DFT results

Task: estimate the RPBE//rev-vdW-DF2 result for the SiH overlayer on ZrSi2(021) (Si termination, c < a < b) (slab cell with a surface area of 0.92 nm²) (remark: not checked against measurements).
Answer: E_f per adsorbate at 1.1 nm⁻² (average, referenced to SiH4(g) and H2(g)) -0.48 eV, E_f per adsorbate at 6.6 nm⁻² (average, referenced to SiH4(g) and H2(g)) -0.25 eV, E_f per adsorbate at 8.7 nm⁻² (average, referenced to SiH4(g) and H2(g)) -0.11 eV and E_f per adsorbate at 10.9 nm⁻² (average, referenced to SiH4(g) and H2(g)) 0.03 eV

Task: estimate the r2SCAN ΔSCF on r2SCAN+rVV10 geometries result for a Cl atom (in Cl3Hf; bonded to Hf; one of 3 alike) of the adsorbed product of the step Si-H* + HfCl4 → Si-HfCl3* + HCl on Si(110):H with a single H on every topmost Si atom (adsorbate coverage of 0.80 per nm²) (remark: its lab check passed, but had no case like this; the product may have lower forms).
Answer: Cl 2p3/2 binding energy (referenced to the vacuum level of the adsorbate-free surface, calibrated to one measured line) 204.39 eV

Q: What does rev-vdW-DF2 give for Mo(acac)2(ad) + O(ad) → Mo(CH3C(O)CC(CH3)O)(acac)(ad) + OH(ad) on the (110) face of molybdenum (acac: acetylacetonate) (remark: this method missed its lab check; the barrier may be too low, as DFT didn't follow the whole path)?
A: The ETS − EIS, with the reactants adsorbed separately as the initial state is 1.66 eV.

Q: What does r2SCAN+rVV10 give for rock salt AlN with Ge on 6.25% of the cation sites and compensating vacancies on 2.08% of the cation sites (stress-free, one quasi-random Al44Ge3N48 cell)?
A: The average Bader charge of Al is 2.54 e, the average Bader charge of Ge is 2.21 e and the average Bader charge of N is -2.47 e.

Task: estimate the transition-state theory on optB88-vdW//r2SCAN+rVV10 result for the reaction Si2Cl6 → Si(SiCl3)Cl2* + Cl* at a full inhibitor layer of butanethiol (bound by BuSH → C4H9S* + ½ H2; 6.1 per nm²), less one molecule per cell, on Cu (111), bare (1.48 nm² surface unit cell, gas-phase pressure of 10 Pa) (remark: not checked against measurements; a product has no bond to the surface, and might desorb; the product can fall back, so it assumes a further step that takes 1 s; with estimated vibrations).
Answer: lg(r_net / s⁻¹) per site, competing pathways excluded, T = 250 °C -14.2, lg(r_net / s⁻¹) per site, competing pathways excluded, T = 400 °C -13.8 and lg(r_net / s⁻¹) per site, competing pathways excluded, T = 550 °C -13.5

Task: estimate the harmonic transition-state theory on r2SCAN+rVV10//rev-vdW-DF2 result for the surface reaction of acac ligands with adsorbed NH3 to adsorbed Hacac and NH2 on Ni(111) (Hacac: acetylacetone (enol), acac: acetylacetonate) (remark: the same calculation in rev-vdW-DF2 missed its lab check on barriers).
Answer: log10 of the forward rate constant in s⁻¹ at 200 °C, per site at unit coverages 3.1, log10 of the forward rate constant in s⁻¹ at 300 °C, per site at unit coverages 4.6, log10 of the forward rate constant in s⁻¹ at 400 °C, per site at unit coverages 5.7 and log10 of the reverse reaction rate per site in s⁻¹ at unit coverages and 300 °C 10.8

Task: estimate the ωB97M-V//ωB97X-D3(BJ) result for the gas-phase protolysis IrF6 + HN(CH3)2 → Ir(N(CH3)2)F5 + HF (remark: this method missed its lab check on activation energies; strong spin-orbit coupling is left out).
Answer: 298 K activation enthalpy along the spin-quartet route from the free reactants 2.2 kJ/mol

Task: estimate the ωB97M-V//r2SCAN+rVV10 result for the ligand transfer F* + SnCl4 → Cl* + SnFCl3, which hands Cl to a top Al atom (originally bonded to 5 F) on α-AlF3(01-12) at its fivefold-coordinated site (1.92 nm² slab cell) (remark: not checked against measurements).
Answer: adsorption energy before reaction (negative if bound) -1.37 eV

Q: What does transition-state theory on rev-vdW-DF2//r2SCAN+rVV10 give for the reaction HfCl4 → HfCl3* + Cl* at a full inhibitor layer of (dimethylamino)trimethylsilane (bound by SiMe3(NMe2) + H* → SiC3H9* + C2H7N; 3.4 per nm²) on a-InGaZnO4 (6.9 OH/nm²) (1.16 nm² surface unit cell, gas-phase pressure of 10 Pa) (remark: not checked against measurements; from a constrained structure, not a true saddle; one patch of a glass that a learned potential made; the product can fall back, so it assumes a further step that takes 1 s; the slab has a lower form; with estimated vibrations)?
A: The lg(r_net / s⁻¹) per site, competing pathways excluded, T = 150 °C is -25.5, the lg(r_net / s⁻¹) per site, competing pathways excluded, T = 250 °C is -23.3 and the lg(r_net / s⁻¹) per site, competing pathways excluded, T = 350 °C is -21.8.

Q: What does HISS give for interstitial hydrogen near the interface of a HfO2/SiO2 stack on Si0.75Ge0.25(001) strained to the Si lattice (bottom (001) Si0.75Ge0.25/SiO2 interface #4, site 0.4 Å into Si0.75Ge0.25, 2-fold coordinated to Si at q = +1, 1-fold to Si at q = -1) (remark: one site in one model; its depth differs with its charge; the same calculation in HSE06 missed its lab check)?
A: The U_eff (q = 0) is -1.53 eV.

Q: What does optB88-vdW//rev-vdW-DF2 give for the reaction 4/3 RhAl(s) + Rh(CH2CHCH2)(CO)2(g) → 2/3 Al2O3(s) + 7/3 Rh(s) + 15/4 C(s) + 5/4 CH4(g) (remark: this method missed its lab check, putting depositions too far uphill)?
A: The ΔEel for the reaction is -7.31 eV, the reaction free energy at 200 °C with each gas at 1 bar is -6.71 eV, the reaction free energy at 300 °C with each gas at 1 bar is -6.59 eV and the reaction free energy at 400 °C with each gas at 1 bar is -6.46 eV.

Task: estimate the ωB97M-V//ωB97X-D3(BJ) result for the gas-phase dissociation NiH(dmap)⁻ → Ni(dmap)⁻ + H (dmap: 1-dimethylamino-2-propoxo) (remark: not checked against measurements; a ground state's spin is unsure).
Answer: dissociation energy (T = 0 K) 3.43 eV